With LAK on r2SCAN geometries, we obtain for an O atom (bonded to 3 In and 1 Zn; to 4 In without the defect; 3.56 Å from the defect) at interstitial H (charge -1; as a hydroxyl; nearest metals In at 2.7 Å, In at 2.8 Å, In at 2.8 Å, In at 2.8 Å and In at 2.9 Å) in a-InZnO (In:Zn = 5:1) (remark: such values missed their lab check; a learned potential made the glass; metals trap two of the electrons, and in HSE06 such forms are almost never as stable as charge +1; includes a lasting rearrangement of the glass) a ¹⁷O quadrupolar coupling constant C_Q of -1.39 MHz.

Calculations on the reaction Ru(dmbd)(CO)3 → Ru(dmbd)(CO)2* + CO* (dissociative adsorption; dmbd = 2,3-dimethylbutadiene) on clean W(110) (surface cell area 1.13 nm²) with RPBE//r2SCAN+rVV10 (remark: r2SCAN+rVV10 missed its lab check on barriers) yield an energy barrier measured from the adsorbed state of 0.49 eV, a ΔE‡ measured from the infinitely separated reactants of -1.74 eV and a backward reaction barrier of 0.27 eV.

Calculations on the gas-phase dissociation HfF4(py)⁺ (in loosely held pieces) → HfF4 + pyridine⁺ (py: pyridine) with ωB97M-V//ωB97X-D3(BJ) (remark: not checked against measurements) yield a dissociation energy at 0 K of 0.23 eV.

With transition-state theory on rev-vdW-DF2//r2SCAN+rVV10, we obtain for (tert-butyl)(dimethylamino)dimethylsilane adsorbed on methylated a-SiO2 (SiOCH model) with 2.8 Si-CH3 and 1.4 OH per nm² (1.45 nm² surface unit cell, gas-phase pressure of 10 Pa) (remark: not checked against measurements; one patch of a glass that a learned potential made; the slab may have a lower form) a log10 of the equilibrium fractional coverage by the intact molecule at 250 °C, ignoring reactions of -8.0.

Calculations on the reaction RuCpEt(CO)2 → Ru(C5H5)Et(CO)* + CO (RuCpEt(CO)2 = dicarbonyl(cyclopentadienyl)(ethyl)ruthenium) on a-TiO2 (4.1 OH/nm²) (1.46 nm² surface unit cell) with optB88-vdW//r2SCAN+rVV10 (remark: not checked against measurements; one patch of a glass that a learned potential made) yield a reaction energy with the products still adsorbed, referenced to the separated reactants of 0.57 eV, a ΔE, separated reactants → separated products of 0.90 eV and a by-product desorption energy of 0.33 eV.

Calculations on the reaction HCN* → CH* + N* on Ru(0001) precovered with 5.9 N per nm² (1.02 nm² cell) with harmonic transition-state theory on RPBE//rev-vdW-DF2 (remark: the barrier may be too high, as the path starts above the reactants' lowest state; any barrier to entering the layer is left out) yield a log₁₀ of the reaction probability per gas-surface collision at 300 °C, without blocking by the layer of -11.1.

Calculations on gaseous Al2(C6H11O)2Cl4 (C6H11O has SMILES [O-]C1CCCCC1) (from the crystal with space group P-1, 1 formula unit per primitive cell) with rev-vdW-DF2 yield a dipole moment of 0.00 D, a harmonic frequency of the softest vibrational mode of 21 1/cm, an average aluminum–chlorine bond length of 2.110 angstrom and an average aluminum–oxygen bond length of 1.829 angstrom.

Calculations on the COOH* fragmentation step giving CO* + OH* on a CoSi2(110) slab with an Co/Si mixed termination with harmonic transition-state theory on optB88-vdW//rev-vdW-DF2 (remark: the same calculation in rev-vdW-DF2 missed its lab check on barriers; the saddle is mainly another motion than the bond's breaking) yield a log10 k_f(200 °C) in s⁻¹ of 5.6, a log10 k_f(300 °C) in s⁻¹ of 7.0, a log10 k_f(400 °C) in s⁻¹ of 8.1 and a common logarithm of the rate constant of the back reaction in s⁻¹ per site, at 300 °C and unit coverages of -5.2.

Calculations on CH2CHCH(CH2)O* + O* → CH2CH(O)CHCH* + OH* on Mo(110) with rev-vdW-DF2 (remark: not checked against measurements) yield an energy change of the surface reaction, each species adsorbed on its own of 0.49 eV.

Calculations on As on N's site next to a vacancy of N in wurtzite GaN [P63mc] (charge 0, spin 1/2, about Cs symmetry, nucleus: Ga with 3 N at 1.94 to 1.99 Å, with the most spin, mean of 2 alike) with DD-PBE0 on HSE06 geometries (remark: the isotropic part lacks core polarization) yield a Fermi contact term for ⁶⁹Ga of 748 MHz and an anisotropic part (A∥ − a_iso)/2 of the ⁶⁹Ga hyperfine interaction of 36.4 MHz.

Calculations on a C atom (bonded to 3 F and C; C-F 1.33 to 1.38 Å, C-C 1.51 Å) of intact adsorbed hexafluoroacetylacetone (enol) on a-HfO2 (6.7 OH/nm²) (adsorbed at a surface density of 0.84 × 10¹⁴ per cm²) with r2SCAN on r2SCAN+rVV10 geometries (remark: one small patch, and a learned potential made the glass; at best metastable, as a reacted form is lower; a bond of the surface opens; less sure, as electrons probably drifted into a level that the hole pulls down) yield a QTAIM charge of C in the presence of the core hole, including the hole's charge of 0.83 e and a number of electrons gained by the adsorbate on core-hole formation from Bader analysis, which overestimates the charge transfer of 0.18.

Calculations on the reaction SiHCl3(g) → SiHCl2* + Cl* (dissociative adsorption; the two halves go to the two atoms of one dimer) at whichever two nearby dimer atoms give the lowest path (bare Ge and bare Ge) on clean Si(001)-2×1 terminated by a monolayer of Ge (surface cell area 2.36 nm²) with transition-state theory on r2SCAN+rVV10 (remark: this method missed its lab check on barriers) yield a log10 of the number of barrier crossings per second per free site from the gas at 1 Torr, 400 °C of 0.7, a log10 of the number of barrier crossings per second per free site from the gas at 1 Torr, 600 °C of 0.8, a log10 of the number of barrier crossings per second per free site from the gas at 1 Torr, 800 °C of 0.9, a log10 of the number of barrier crossings per second per free site from the gas at 1 Torr, 1000 °C of 1.0, a log10 k (s⁻¹) for barrier crossing from the adsorbed state, 400 °C of 9.0 and a log10 k (s⁻¹) for barrier crossing from the adsorbed state, 600 °C of 9.6.

Calculations on BN [F-43m] (in tension along [100], other stresses relaxed) with DFT-r2SCAN yield a B-N bond length (most elongated bond of this type) under a tensile strain of 12.5% of 1.619 angstrom, a B-N bond length (most elongated bond of this type) under a tensile strain of 15% of 1.632 angstrom, a B-N bond length (most elongated bond of this type) under a tensile strain of 17.5% of 1.646 angstrom, a B-N bond length (most elongated bond of this type) under a tensile strain of 20% of 1.662 angstrom, a B-N bond length (most elongated bond of this type) under a tensile strain of 22.5% of 1.678 angstrom and a B-N bond length (most elongated bond of this type) under a tensile strain of 25% of 1.695 angstrom.

With ωB97M-V//PBE0-D3(BJ), we obtain for gaseous SiEt3 a ground-spin-state multiplicity of 2.

With r2SCAN+rVV10 with HSE06 band edges, we obtain for In on Mo's site in 2H-MoTe2 [P63/mmc] (with the pure elements as reservoirs) (remark: not checked against measurements) a defect formation energy with E_F halfway between the VBM and CBM of 2.99 eV and a favoured charge state with the Fermi energy at the middle of the band gap of -1 e.

With CCSD(T)//ωB97X-D3(BJ), we obtain for the gas-phase electron-impact dissociative ionization e + ZrH2F2 → ZrHF2⁺ + H + 2e (remark: not checked against measurements) a minimum energy thermochemically required for the reaction at 0 K of 10.87 eV.

Calculations on an H-type MoS2/WS2 heterobilayer with AbA/CbC stacking (bottom/top) (sites lettered from the bottom, anions in capitals, strained to a common lattice, doped by two symmetric gates, carriers at 300 K, atoms held fixed, steps are vacuum above minus below, each extrapolated to the plane midway between the outermost atoms) with rev-vdW-DF2 with spin-orbit coupling (remark: the same calculation in r2SCAN+rVV10 missed its lab check) yield an out-of-plane potential step at electron sheet concentration n_s = 3×10¹³ cm⁻² of 153.7 mV.

With one-shot HSE06 on r2SCAN+rVV10 orbitals and geometries, we obtain for a free-standing (011) film of 8 cation layers cut from polar orthorhombic (Pca21) Hf0.5Zr0.5O2 (polar axis c, Hf and Zr in alternate planes, with 2 × (F⁻ added on the positive face and O replaced by F on the negative face) per 37 Å² cell, faces named by its polarization as cut) (remark: not checked against measurements; the film left that phase as it relaxed, and what it became depends on the search; the k-mesh can miss a band edge) an ionization potential (IP) on the positive-polarization side of 6.85 eV, an ionization energy of the negative polar surface of 6.85 eV, an electron affinity of the positive polar surface of 1.44 eV, a depth of the conduction band minimum below the vacuum level of the negative polar face of 1.44 eV and a calculated band gap (counting any surface states) of 5.41 eV.

Calculations on the reaction CH3CHCH* → CH3CCH* + H* on Si-terminated C49-TiSi2(021) (axes a < c < b) with optB88-vdW//rev-vdW-DF2 (remark: not checked against measurements) yield an energy change of the surface reaction, each species adsorbed on its own of 0.30 eV.

With scalar-relativistic CCSD(T), we obtain for a free pair of neutral sulfur and ruthenium atoms (lowest electronic state found, relative to the separated-atom limit) (remark: not checked against measurements) a V(r = 1.4 Å) of 11.29 eV, a V(r = 1.5 Å) of 5.071 eV, a V(r = 1.6 Å) of 1.229 eV, a V(r = 1.8 Å) of -2.538 eV and a V(r = 2 Å) of -3.842 eV.

With DFT-PBEsol, we obtain for wurtzite GaN containing 33.3 at.% indium relative to total cations ((0001) epitaxial film, +2% biaxial strain, alloy modeled by one Ga32In16N48 SQS) (remark: not checked against measurements) a basal-plane static dielectric constant at fixed strain of 12.34 and a static relative permittivity ε_r along c at constant strain of 13.33.

With r2SCAN + Boltzmann transport with a constant mean free path, we obtain for CsCl-type CdLu (after r2SCAN structural relaxation) (remark: this method missed its lab check; the mean Hall coefficient's sign depends on the scattering that is assumed) a low-field ordinary Hall constant at 295 K (positive if hole-like) of 1.21 ×10⁻¹⁰ m³/C.

Calculations on SiCl4 adsorbed on a fluorinated α-Al2O3(1-102) surface bearing 8.2 terminal F/nm² and 8.2 bridging F/nm² (coverage 0.82 per nm², reacted: split into SiCl3 (on F) and Cl (on Al), 1 Si-Cl bond opened) with r2SCAN+rVV10 (remark: not checked against measurements; the surface is metastable, as it has a lower form; other products may be lower) yield an energy of reactive adsorption from the gas phase, negative for exothermic adsorption of -1.90 eV.

With PBE0-D3(BJ), we obtain for the gas-phase reaction Al(SiMe3)3 → Al(SiMe3)2 + SiMe3 an Al-L bond length in the reactant (L = leaving ligand, bound through Si) of 2.473 angstrom, a total WMBO to the leaving ligand of 0.93, a reciprocal of the compliance constant of the bond that breaks of 120 N/m, a net Bader charge on the leaving group in the reactant of -0.61 e and an electronic dissociation energy to unrelaxed fragments of 273 kJ/mol.